## two-atom system of uncharged F and S in free space, lowest electronic state found, classical scattering, repulsive part of the potential, vs. center-of-mass energy
scalar-relativistic LDA results
remark: not checked against measurements
cross section for momentum transfer at an energy of 100 eV: 2.02 Å²
cross section for momentum transfer at an energy of 300 eV: 1.22 Å²
cross section for momentum transfer at an energy of 1000 eV: 0.522 Å²
cross section for momentum transfer at an energy of 3000 eV: 0.209 Å²

## two-atom system of uncharged H and K in free space, lowest electronic state found, classical scattering, repulsive part of the potential, vs. center-of-mass energy
scalar-relativistic MP2 results
remark: not checked against measurements
cross section for momentum transfer at an energy of 100 eV: 0.838 Å²

## an isolated pair of neutral Tc and In atoms, lowest electronic state found, classical scattering by the repulsive part of the potential, by centre-of-mass energy
scalar-relativistic ωB97M-V results
remark: not checked against measurements
cross section for momentum transfer at an energy of 100 eV: 5.22 Å²
cross section for momentum transfer at an energy of 300 eV: 3.29 Å²
cross section for momentum transfer at an energy of 1000 eV: 1.85 Å²
cross section for momentum transfer at an energy of 3000 eV: 1.02 Å²

## two-atom system of uncharged Mg and Ga in free space, lowest electronic state found, classical scattering, repulsive part of the potential, vs. center-of-mass energy
scalar-relativistic MP2 results
remark: not checked against measurements
cross section for momentum transfer at an energy of 100 eV: 2.94 Å²
cross section for momentum transfer at an energy of 300 eV: 1.74 Å²
cross section for momentum transfer at an energy of 1000 eV: 0.843 Å²
cross section for momentum transfer at an energy of 3000 eV: 0.386 Å²

## two-atom system of uncharged Fe and Ta in free space, lowest electronic state found, classical scattering, repulsive part of the potential, vs. center-of-mass energy
scalar-relativistic PBE0 results
remark: not checked against measurements
cross section for momentum transfer at an energy of 100 eV: 3.79 Å²
cross section for momentum transfer at an energy of 300 eV: 2.55 Å²
cross section for momentum transfer at an energy of 1000 eV: 1.52 Å²
cross section for momentum transfer at an energy of 3000 eV: 0.845 Å²

## two-atom system of uncharged Cl and Sc in free space, lowest electronic state found, classical scattering, repulsive part of the potential, vs. center-of-mass energy
scalar-relativistic LDA results
remark: not checked against measurements
cross section for momentum transfer at an energy of 100 eV: 3.31 Å²
cross section for momentum transfer at an energy of 300 eV: 1.95 Å²
cross section for momentum transfer at an energy of 1000 eV: 0.903 Å²
cross section for momentum transfer at an energy of 3000 eV: 0.397 Å²

## two-atom system of uncharged Se and Au in free space, lowest electronic state found, classical scattering, repulsive part of the potential, vs. center-of-mass energy
scalar-relativistic ωB97M-V results
remark: not checked against measurements
cross section for momentum transfer at an energy of 100 eV: 4.85 Å²
cross section for momentum transfer at an energy of 300 eV: 3.21 Å²
cross section for momentum transfer at an energy of 1000 eV: 1.83 Å²
cross section for momentum transfer at an energy of 3000 eV: 1.01 Å²

## two-atom system of uncharged H and Ca in free space, lowest electronic state found, classical scattering, repulsive part of the potential, vs. center-of-mass energy
scalar-relativistic PBE0 results
remark: not checked against measurements
cross section for momentum transfer at an energy of 100 eV: 0.834 Å²
cross section for momentum transfer at an energy of 300 eV: 0.352 Å²
cross section for momentum transfer at an energy of 1000 eV: 0.102 Å²
cross section for momentum transfer at an energy of 3000 eV: 0.0267 Å²

## two-atom system of uncharged V and Mn in free space, lowest electronic state found, classical scattering, repulsive part of the potential, vs. center-of-mass energy
scalar-relativistic CCSD(T) results
remark: not checked against measurements; less sure, as one determinant describes the pair poorly
cross section for momentum transfer at an energy of 100 eV: 2.75 Å²
cross section for momentum transfer at an energy of 300 eV: 1.75 Å²
cross section for momentum transfer at an energy of 1000 eV: 0.988 Å²
cross section for momentum transfer at an energy of 3000 eV: 0.500 Å²

## an isolated pair of neutral Tc and Hg atoms, lowest electronic state found, classical scattering by the repulsive part of the potential, by centre-of-mass energy
scalar-relativistic PBE0 results
remark: not checked against measurements
cross section for momentum transfer at an energy of 100 eV: 5.46 Å²
cross section for momentum transfer at an energy of 300 eV: 3.51 Å²
cross section for momentum transfer at an energy of 1000 eV: 2.05 Å²
cross section for momentum transfer at an energy of 3000 eV: 1.16 Å²

## two-atom system of uncharged Cu and Xe in free space, lowest electronic state found, classical scattering, repulsive part of the potential, vs. center-of-mass energy
scalar-relativistic MP2 results
remark: not checked against measurements
cross section for momentum transfer at an energy of 100 eV: 4.42 Å²

## two-atom system of uncharged He and La in free space, lowest electronic state found, classical scattering, repulsive part of the potential, vs. center-of-mass energy
scalar-relativistic CCSD(T) results
remark: not checked against measurements
cross section for momentum transfer at an energy of 100 eV: 1.99 Å²
cross section for momentum transfer at an energy of 300 eV: 0.998 Å²
cross section for momentum transfer at an energy of 1000 eV: 0.394 Å²
cross section for momentum transfer at an energy of 3000 eV: 0.148 Å²